DFT results

Task: estimate the r2SCAN meta-GGA result for monoclinic Ho(OH)S [P2₁/m].
Answer: b-axis hole effective mass 0.52 m0, m* of holes at 3° from the a-axis 1.2 m0 and effective mass of holes at 3° to the ab-plane normal 7.7 m0

Q: What does r²SCAN+rVV10 give for InGeF3 [P21/m]?
A: The m_h* (⊥ ab plane) is 1.0 m0, the b-axis hole effective mass is 1.4 m0 and the effective hole mass parallel to a is 4.5 m0.

Task: estimate the r²SCAN+rVV10 result for Ni2In-type Rb₂S [P6₃/mmc].
Answer: in-plane (ab) hole effective mass 1.9 m0 and hole effective mass along the c axis 0.50 m0

Task: estimate the r²SCAN+rVV10 result for rhombohedral InGeTe₃ [R3̄].
Answer: in-plane (ab) hole effective mass 0.41 m0 and hole effective mass along the c axis 1.0 m0

Task: estimate the r²SCAN+rVV10 result for Fr5AuH4 [Immm].
Answer: effective hole mass parallel to a 0.61 m0, b-axis hole effective mass 0.76 m0 and hole effective mass along the c axis 1.1 m0

Q: What does r²SCAN+rVV10 give for monoclinic C₁₂H₁₀N₂O [Pc]?
A: The b-axis hole effective mass is 1.1 m0, the hole band mass in a direction inclined at 9° to [001] is 3.6 m0 and the m_h* (9° from a*) is 9.4 m0.

Q: What does r²SCAN+U+rVV10 give for BaSr2MnBr8 [P2/m]?
A: The effective mass of holes in a direction inclined at 8° to [101] is 1.1 m0, the effective mass of holes in a direction inclined at 6° to [101̄] is 14 m0 and the b-axis hole effective mass is 19 m0.

Task: estimate the r2SCAN meta-GGA result for LaAgOS [Pcca].
Answer: effective hole mass parallel to a 0.64 m0, hole effective mass along the c axis 1.0 m0 and b-axis hole effective mass 2.4 m0

Q: What does r2SCAN meta-GGA give for tetragonal MgGa₂SnN₄ [I4̄2m]?
A: The in-plane (ab) hole effective mass is 1.1 m0 and the hole effective mass along the c axis is 1.2 m0.

Task: estimate the r²SCAN+rVV10 result for monoclinic YIn₃Br₆ [P2₁/c].
Answer: m* of holes at 2° from the a-axis 1.5 m0, b-axis hole effective mass 1.7 m0 and effective mass of holes at 2° to the ab-plane normal 3.3 m0

Task: estimate the r²SCAN+rVV10 result for tetragonal RaMn₂Sb₂ [I4/mmm].
Answer: in-plane (ab) hole effective mass 1.8 m0 and hole effective mass along the c axis 0.41 m0

Q: What does r²SCAN+rVV10 give for rhombohedral Y₃BiS₆ [R3̄]?
A: The in-plane (ab) hole effective mass is 1.3 m0 and the hole effective mass along the c axis is 0.76 m0.

Q: What does r2SCAN meta-GGA give for orthorhombic InAlO₃ [Pnma]?
A: The hole effective mass along the c axis is 2.7 m0, the b-axis hole effective mass is 3.5 m0 and the effective hole mass parallel to a is 3.8 m0.

Q: What does r2SCAN meta-GGA give for monoclinic Rb₂MgPd₂O₆ [C2/m]?
A: The m* of holes at 2° from the a-axis is 1.5 m0, the b-axis hole effective mass is 1.9 m0 and the effective mass of holes at 2° to the ab-plane normal is 9.7 m0.

Q: What does r²SCAN+rVV10 give for monoclinic C₇H₄Ag₂O₆S [C2/c]?
A: The hole effective mass along the c axis is 1.8 m0.

Task: estimate the r2SCAN meta-GGA result for orthorhombic BaMgHF₃ [Cmcm].
Answer: hole effective mass along the c axis 0.73 m0, effective hole mass parallel to a 5.2 m0 and b-axis hole effective mass 14 m0

Q: What does r²SCAN+U give for monoclinic MgNiGe₂O₆ [C2/c]?
A: The m* of holes at 17° from the a-axis is 4.6 m0, the b-axis hole effective mass is 5.8 m0 and the effective mass of holes at 17° to the ab-plane normal is 16 m0.

Task: estimate the r2SCAN meta-GGA result for trigonal SrNpTaO₆ [P3̄1c].
Answer: in-plane (ab) hole effective mass 33 m0

Q: What does r2SCAN meta-GGA give for Tl2Ag2HgF6 [C2/m]?
A: The effective mass of holes in a direction inclined at 2° to [101̄] is 0.90 m0, the b-axis hole effective mass is 4.2 m0 and the effective mass of holes at 23° to the ab-plane normal is 6.7 m0.

Task: estimate the r2SCAN meta-GGA result for Ba6PtO5 [C2/m].
Answer: effective mass of holes in a direction inclined at 3° to [101̄] 0.41 m0, effective mass of holes in a direction inclined at 2° to [101] 3.5 m0 and b-axis hole effective mass 6.2 m0

Q: What does r²SCAN+rVV10 give for monoclinic RbTaOBr₄ [C2]?
A: The b-axis hole effective mass is 0.87 m0, the effective mass of holes in a direction inclined at 13° to [101] is 4.6 m0 and the effective mass of holes in a direction inclined at 16° to [101̄] is 15 m0.

Q: What does r2SCAN meta-GGA give for tetragonal Li₂GdHoF₈ [I4̄]?
A: The in-plane (ab) hole effective mass is 23 m0 and the hole effective mass along the c axis is 20 m0.

Q: What does r²SCAN+rVV10 give for monoclinic Rb₂KTlI₄ [P2/m]?
A: The effective mass of holes at 6° to the ab-plane normal is 2.7 m0, the b-axis hole effective mass is 3.9 m0 and the m* of holes at 6° from the a-axis is 6.4 m0.

Q: What does r2SCAN meta-GGA give for triclinic Cs₂Pd(SO₄)₂ [P1̄]?
A: The effective hole mass parallel to a is 3.6 m0.